DFT results

BH3 adsorbed on Ru(10-15) precovered with 1.8 acac per nm² (1.69 nm² cell, acac: acetylacetonate) was studied in rev-vdW-DF2 (remark: this method missed its lab check on clean surfaces; the clean surface's cell may differ in width), where its weakening of adsorption relative to the clean surface (positive if weaker) equals -0.03 eV.
chd adsorbed on Rh(111) precovered with 1.9 (EtCp) per nm² (1.57 nm² cell, chd: 1,3-cyclohexadiene) was studied in rev-vdW-DF2 (remark: this method missed its lab check on clean surfaces; the clean surface's cell may differ in width), where its weakening of adsorption relative to the clean surface (positive if weaker) equals 0.34 eV.
Within optB88-vdW//rev-vdW-DF2, Mo((CH3)3CN)2Cl2 adsorbed on Mo(110) precovered with 9.1 CO per nm² (slab cell with a surface area of 1.75 nm²) (remark: the same calculation in rev-vdW-DF2 missed its lab check on clean surfaces; the surface itself rearranges; the layer rearranges into a higher form than its reference, and a lower one may exist; it may split as it lands; a ligand has nearly left the adsorbed molecule; an adsorbed state may be short-lived) is found to have a weakening of adsorption relative to the clean surface (positive if weaker) of 3.05 eV.